DFT results

crystal  space group  system  method  remark  result
monoclinic HfO2  P21/c  W on Hf's site, in its lowest form at each charge  HSE06  the supercell may bias an open shell's anisotropy; not checked against measurements  dE_f/dε for biaxial strain in the (001) plane, tension positive, q = 0 40 meV/%; slope of defect formation energy vs. axial tensile strain, uniaxial stress in the [100] direction, q = 0 8 meV/%
α-Al2O3  R-3c  interstitial O, in its lowest form at each charge  r2SCAN  the supercell may bias an open shell's anisotropy; not checked against measurements  dΔE_f/dε for (001) in-plane biaxial strain (positive in tension), q = +1, ε_F = 0 at the VBM -174 meV/%; strain sensitivity of the defect formation energy under [100] uniaxial tensile stress, signed minimum over orientations (q = +1, Fermi level at VBM) -110 meV/%; upper limit over orientations of the formation energy vs. tensile strain slope, uniaxial stress along [100], charge +1, Fermi energy at the valence band edge -37 meV/%
β-trisilicon tetranitride  -  Y replacing Si (Y_Si), lowest formation energy configuration for each q  HSE06  the supercell may bias an open shell's anisotropy; not checked against measurements  dΔE_f/dε for (001) in-plane biaxial strain (positive in tension), q = +1, ε_F = 0 at the VBM -346 meV/%; strain sensitivity of the defect formation energy under [100] uniaxial tensile stress, signed minimum over orientations (q = +1, Fermi level at VBM) -271 meV/%; upper limit over orientations of the formation energy vs. tensile strain slope, uniaxial stress along [100], charge +1, Fermi energy at the valence band edge 75 meV/%
cubic magnesium monoxide  Fm3̄m, no. 225  Ti replacing Mg (Ti_Mg), lowest formation energy configuration for each q  r2SCAN  the supercell may bias an open shell's anisotropy; not checked against measurements  lower bound over defect orientations of the formation energy change per unit tensile biaxial strain in the (001) plane, charge +1, Fermi level at VBM -55 meV/%; largest (most positive) strain derivative of the formation energy among defect orientations, (001) biaxial tension, charge state +1, Fermi level at the valence band maximum -22 meV/%; strain sensitivity of the defect formation energy under [110] uniaxial tensile stress, signed minimum over orientations (q = +1, Fermi level at VBM) -26 meV/%; upper limit over orientations of the formation energy vs. tensile strain slope, uniaxial stress along [110], charge +1, Fermi energy at the valence band edge -11 meV/%